Calculated properties

Task: estimate the HSE06 ΔSCF on r2SCAN+rVV10 geometries result for a C atom (bonded to H, N and 2 C; one of 2 alike) of intact adsorbed SiH3(NiPr2) on clean β-Si3N4(0001) surface (surface concentration Γ = 0.67 nm⁻²) (remark: not checked against measurements; the surface is metastable, as it has a lower form; at best metastable, as a reacted form is lower).
Answer: core-level C 1s binding-energy shift (relative to C bonded to H, N and 2 C in gaseous SiH3(NiPr2)) 0.86 eV

Q: What does r2SCAN give for interstitial O near the interface of SiO2 on the polar faces of Al0.25Ga0.75N (0.5 Å into the amorphous SiO2 from interface 2, the N face, (000-1), of Al0.25Ga0.75N against SiO2, bonded to 1 Ga + 1 Si at charge +2, bonded to 1 Ga + 1 Si at charge -2, Fermi level at the VBM of Al0.25Ga0.75N, against O2 molecules) (remark: one site in one model; includes a wider rearrangement of the stack; an unsure charge correction; its depth differs with its charge; not checked against measurements)?
A: The formation energy (charge -2) is 3.23 eV.

Task: estimate the r2SCAN on r2SCAN+rVV10 geometries result for La-doped 180° (010) domain wall (La on the Hf site) in the polar orthorhombic Pca2_1 phase of HfO2 (with the tetragonal pattern reversed and the polar layers in register, which is locally Pbca, at +1% biaxial strain across the polar axis, charge -1, defect at (0, 0, 0) of the non-polar parent's cell, one defect per 53 Å² of wall, wall moving with oxygen crossing the cation plane) (remark: not checked against measurements).
Answer: barrier for the same area of wall without the defect 0.898 eV

Q: What does rev-vdW-DF2 give for S incorporated at one Ru lattice site in the surface plane of RuAl(110) with mixed Al–Ru termination (structural relaxation displaces sulfur from the site) (remark: metastable, as the impurity lies lower away from the site)?
A: The height of S above the clean surface's top atoms is 1.33 Å, the displacement of S from the lattice site is 1.91 Å, the distance from S to the nearest Ru is 2.30 Å, the distance from S to the nearest Al is 2.41 Å, the Bader charge of S is -1.07 e and the largest displacement of a host atom is 0.25 Å.

Q: What does HSE06+D3(BJ)//r2SCAN+rVV10 give for a Na adatom on bare AlN(10-10) (remark: the same calculation in r2SCAN+rVV10 missed its lab check on metal adatoms)?
A: The adsorption energy from the free atom (negative if bound) is -1.452 eV.

Q: What does HSE06 give for interstitial C near the interface of amorphous Al2O3 on amorphous InGaZn4O7 (0.1 Å into the amorphous Al2O3 from interface 2, bonded to 2 O + 1 Zn at charge +3, bonded to 1 Ga + 1 O + 1 Zn at charge 0) (remark: one site in one model; one charge is only metastable; includes a wider rearrangement of the stack; the defect moves or rebonds away from this site; this method missed its lab check)?
A: The transition level above valence band of amorphous Al2O3 (+2/0) is 3.90 eV and the transition level below conduction band of amorphous Al2O3 (+2/0) is 1.53 eV.

Q: What does LAK on r2SCAN geometries give for an O atom (bonded to 1 In and 2 Ga; 3.24 Å from the defect) at an O vacancy (charge +2; the missing O was bonded to 1 In and 2 Ga; nearest metals In at 2.0 Å, Ga at 2.3 Å, Ga at 2.5 Å, Ga at 3.5 Å and Ga at 3.7 Å) in a-In–Ga–Zn–O with cation ratio In:Ga:Zn = 2:3:1 (remark: such values missed their lab check; a learned potential made the glass; includes a lasting rearrangement of the glass)?
A: The quadrupole coupling C_Q of ¹⁷O is 5.24 MHz.

Q: What does HISS give for hydrogen interstitial near the h-BN–1L WSe2 interface (3.3 Å into the h-BN from interface 2, bonded to 1 N at charge +1, bonded to 2 B at charge -1) (remark: one site in one model; shallow levels aren't counted; includes a wider rearrangement of the stack)?
A: The stable charge with the Fermi level at the VBM of monolayer WSe2 is 1 e and the stable charge with the Fermi level at the CBM of monolayer WSe2 is -1 e.

Task: estimate the rev-vdW-DF2 result for the reaction cyclo[C(CH2)CCCHCH(O)]* + O* → cyclo[C(CH)CCCHCH(O)]* + OH* on Ir(100) (remark: this method missed its lab check).
Answer: activation barrier from the separately adsorbed reactants 1.20 eV

Q: What does r2SCAN+rVV10 give for a freestanding (011)-oriented Hf0.5Zr0.5O2 thin film 8 cation layers thick, cut from the ferroelectric orthorhombic Pca2_1 phase (polar axis c, Hf and Zr in alternate planes, with 1 × (O added as a peroxide) on each face per 37 Å² cell, faces named by its polarization as cut) (remark: not checked against measurements; the film left that phase as it relaxed, and what it became depends on the search)?
A: The effective coordination number in cation layer 1 (counted from the polarization's positive face) is 5.8, the effective coordination number in cation layer 2 (counted from the polarization's positive face) is 6.9, the effective coordination number in cation layer 3 (counted from the polarization's positive face) is 6.2, the effective coordination number in cation layer 4 (counted from the polarization's positive face) is 6.4, the effective coordination number in cation layer 5 (counted from the polarization's positive face) is 6.4 and the effective coordination number in cation layer 6 (counted from the polarization's positive face) is 6.2.

Q: What does LAK on r2SCAN geometries give for an O atom (of a hydroxyl; neighbours In at 2.18 Å (which has 5 O), In at 2.30 Å (6 O), In at 2.31 Å (5 O); H at 0.973 Å; 0.97 Å from the defect) at an O vacancy holding two H (charge +2; as one H on metal and a hydroxyl; the missing O was bonded to 1 In, 2 Ga and 1 Zn; nearest metals Ga at 1.7 Å, Zn at 2.0 Å, In at 2.2 Å, Ga at 2.9 Å and In at 3.8 Å) in a-In–Ga–Zn–O with cation ratio In:Ga:Zn = 2:1:1 (remark: such values missed their lab check; a learned potential made the glass)?
A: The quadrupole coupling C_Q of ¹⁷O is -6.82 MHz and the field-gradient asymmetry η is 0.43.

Task: estimate the r2SCAN+rVV10//rev-vdW-DF2 result for the reaction Al(iPr-amd)(C2H5)* → Al(C2H5)* + iPr-amd* on Al/Cu-terminated η2-CuAl(001) (axes b < c < a) (iPr-amd: N,N'-diisopropylacetamidinate) (remark: this method puts whole depositions too far uphill).
Answer: reaction energy (each species adsorbed separately) 0.59 eV

Q: What does RPBE give for an As_2O≡Ga• centre near the interface of Al2O3 on cation-terminated In0.5Ga0.5As(001) (0.5 Å into the In0.5Ga0.5As from interface 1, the upper cation-terminated (001) face of In0.5Ga0.5As against Al2O3, total charge 0, reaction: Ga-H + H2O → Ga-OH + H2) (remark: one path at one site in one model; the products have a lower arrangement; not checked against measurements)?
A: The energy of the final state relative to the neutral passivated site alone and H2O in the gas is 0.20 eV.

Q: What does PBE0-D3(BJ) on r2SCAN+rVV10 geometries give for the reaction Ta-O + CH3OH → Ta-OCH3 + H-O of one molecule with one Ta-O bond in non-crystalline Ta2O5 (at a typical Ta–O–Ta linkage of 145°, breaking bond 1.84 Å, target Ta bonded to 6 O, leaving O to 2 Ta) (remark: barely checked against measurements; a learned potential made the glass; other bonds change too; probably about 0.2 eV too low, to judge by coupled cluster on molecules; the search is unsure in glasses with a metal; includes the molecule's move from another atom, where it may react more easily; the attacked bond doesn't fully break; a higher saddle may lie on the way; the search may have missed a lower form)?
A: The activation barrier (from the molecule's lowest state beside the bond) is 1.28 eV.

Task: estimate the rev-vdW-DF2 result for a bilayer van der Waals heterostructure of MgCl2 on SnS2 in the antiparallel AbC BaC configuration (stacking listed bottom to top, anions in uppercase, layers strained to a common in-plane lattice constant) (remark: not checked against measurements).
Answer: calculated band gap 1.46 eV

Task: estimate the r2SCAN result for a pair made of a Cu interstitial and a La atom occupying an Al lattice site in sapphire (Al2O3) (charge +1, atom: Cu with 6 O at 2.02 to 2.12 Å and 2 Al at 2.17 to 2.26 Å, part of the defect).
Answer: Bader charge of Cu (ground state) 0.55 e